At the transition-state theory on HSE06-D3(BJ)//r2SCAN+rVV10 level, the reaction O-WF5* + AcOH → O-WF4(OAc)* + HF (co-reactant's ligand exchange; following O-H* + WF6 → O-WF5* + HF; the grafted W is bonded to one O of the surface) on α-cristobalite SiO2(101) with 4.9 single silanols per nm² (1.63 nm² cell) (remark: r2SCAN+rVV10 missed its lab check on barriers; a lower path may exist) shows a base-10 logarithm of the forward reaction rate constant (s⁻¹) from the adsorbed complex at 300 °C of 1.6 and a base-10 logarithm of the forward reaction rate constant (s⁻¹) from the adsorbed complex at 400 °C of 3.0. According to PBEsol on HSE06 geometries, the (Mg(Zr)–N(O)) defect complex in monoclinic ZrO2 (charge 0, spin 1/2, on the O site with 3 Zr at a mean 2.09 Å, about C1 symmetry, nucleus: O with 3 Zr at 2.15 to 2.22 Å and 1 Mg at 2.28 Å, 2.68 Å from the atom with the most spin) has a ¹⁷O A_iso of -6.50 MHz, a ¹⁷O dipolar hyperfine coupling T (A∥ = a_iso + 2T) of -3.71 MHz and a Voronoi atomic spin population ρ of 0.023 electrons. According to DFT (r2SCAN), an O atom (bonded to 1 In and 2 Ga; 3.13 Å from the defect) at interstitial H (charge +1; as a hydroxyl; nearest metals Ga at 2.4 Å, Ga at 2.5 Å, Ga at 2.6 Å, Ga at 2.8 Å and Ga at 3.1 Å) in amorphous In-Ga mixed oxide with a molar In-to-Ga ratio of 1:5 (remark: not checked against measurements; a learned potential made the glass; includes a lasting rearrangement of the glass; without the cell's charged background, about 0.2 eV higher per unit of positive charge; with the core hole its sign may differ) has an initial-state O 1s binding energy relative to the average for oxygen in the defect-free film of 0.47 eV and an initial-state O 1s core-level binding energy shift relative to the same atom in the defect-free structure of -0.03 eV. At the r2SCAN on HSE06 geometries level, a complex of vanadium at the silicon position and fluorine in an interstitial position in 4H-SiC (4H polytype, charge +1, spin 1/2, on the quasi-cubic site of Si, about C1 symmetry, nucleus: V with 1 F at 1.85 Å, 4 C at 1.91 to 2.14 Å and 3 Si at 2.52 to 2.57 Å, part of the defect and with the most spin) shows a Voronoi atomic spin population ρ of 0.903 electrons. At the LC-ωPBE-D3(BJ)/SMD//B3LYP-D4 level, the aqueous cleavage of the Si-O bond of Si(OH)2-O in the ring Si(OH)2O(SiH2O)2 (a cluster model of strained SiO2) by two HF (3 additional explicit water molecules, 1 M preassociated etchant, alternative associative pathway, not the lowest path found) (remark: this method missed its lab check) shows a maximum Gibbs energy rise from the reactants or any minimum to a later transition state at 25 °C of 60.5 kJ/mol. At the binary-encounter-Bethe (BEB) theory on G0W0 levels//ωB97X-D3(BJ) level, gaseous AgH (name: silver monohydride) (remark: not checked against measurements) shows a rate coefficient for ionization by electron impact (Maxwell–Boltzmann distribution, k_BT_e = 2 eV) of 2.8e-16 m³/s, a rate coefficient for ionization by electron impact (Maxwell–Boltzmann distribution, k_BT_e = 3 eV) of 1.9e-15 m³/s, a rate coefficient for ionization by electron impact (Maxwell–Boltzmann distribution, k_BT_e = 5 eV) of 1.1e-14 m³/s and a rate coefficient for ionization by electron impact (Maxwell–Boltzmann distribution, k_BT_e = 10 eV) of 5e-14 m³/s. At the PBEsol at r2SCAN's lattice level, the (C(O)–C(O)) defect complex in HfO2 (Pca21, No. 29) (charge +1, at a 4-fold site of O, C1 symmetry, local vibrational mode: the only one, mainly a stretch of C-C) (remark: its lab check passed, but had no case like this) shows a harmonic vibrational frequency of 1552 cm⁻¹. According to ωB97M-V//r2SCAN+rVV10, the Cl2/AlN(10-10) adsorption system with a bare substrate (molecular adsorption, coverage 1.08 nm⁻²) (remark: not checked against measurements; at best metastable, as a reacted form is lower in r2SCAN+rVV10) has a ΔE_ads (negative means binding) of -0.62 eV. At the RPBE on rescaled r2SCAN geometries level, the Ru-O pair (Ru on Rh's site and interstitial O) in Rh (Fm-3m, No. 225) (supercell with 108 lattice sites) (remark: not checked against measurements) shows a binding energy Eb in the most energetically favorable arrangement identified (positive values indicate attraction) of 0.138 eV. At the DFT (PBEsol) level, a lone Ti adatom at a step of Al(100) whose edge runs along a close-packed row (remark: the same calculation in r2SCAN+rVV10 missed its lab check on barriers; the adatom is metastable, as it's lower once it enters or rearranges the surface; it may sink or react before it hops) shows an energy barrier for adatom hops across the upper terrace of 0.117 eV, an Ed for hopping along the lower side of the step edge of 0.234 eV, a step-descent barrier by hopping, from the upper step edge of 1.496 eV, an ESB for a descending hop (descent transition state relative to terrace transition state) of 1.254 eV, an exchange barrier for interlayer transport down the step, measured from the upper-edge site of 0.070 eV and a ΔEES for the exchange mechanism, ETS(descent) − ETS(terrace) of -0.172 eV. According to DFT (r2SCAN), the (Cl(Te)–H(i)) defect complex in ZnTe (F-43m, No. 216) (charge 0, C2v symmetry, atom: the defect's H, with 2 Zn as neighbours) has a Zn-H-Zn angle of 180 deg. At the RPBE//rev-vdW-DF2 level, *AlH3Cl + *Cu → *AlH2Cl + *CuH on CuAl2(101) (θ phase, Al/Cu-terminated) (remark: the saddle is only one stage's, and another may be higher; DFT didn't follow the whole path) shows an energy barrier measured from the isolated adsorbed reactants of 0.18 eV.